Simulation summary

hexagonal ZnTe (P63mc), under an applied pressure of 2 GPa by DFT-r2SCAN => change in volume -3.648 %
OsGa3 (P42/mnm), at 3 GPa by DFT-r2SCAN => change in volume -2.095 %
HgZn3SeTe3 (R3m), under an applied pressure of 3 GPa by DFT-r2SCAN => change in volume -5.273 %
Al4TeSeS2 (R3m), under an applied pressure of 4 GPa by r2SCAN+D3(BJ) => change in volume -9.166 %
W3VSi2C6 (P3m1), under an applied pressure of 10 GPa by DFT-r2SCAN => change in volume -3.907 %
Al2B3N5 (I-4m2), under an applied pressure of 8 GPa by DFT-r2SCAN => change in volume -2.550 %
ZnSiN2 (P3m1), under an applied pressure of 9 GPa by DFT-r2SCAN => change in volume -4.220 %
Zn2SnSe4 (I-4), under an applied pressure of 6 GPa by DFT-r2SCAN => change in volume -10.79 %